{"compound": "KGaCr₂O₈", "space_group": "#12", "method": "r²SCAN + spin-orbit coupling", "hole-band spin splitting [meV]": 0.00, "valence-band spin-splitting coefficient α [eV Å]": 0.00, "energy separation of the spin-split conduction bands [meV]": 0.00, "spin-splitting coefficient α for conduction electrons [eV Å]": 0.00}
{"compound": "TaCrSi₄", "space_group": "#12", "method": "r²SCAN", "stiffness matrix element C46 [GPa]": 4.4}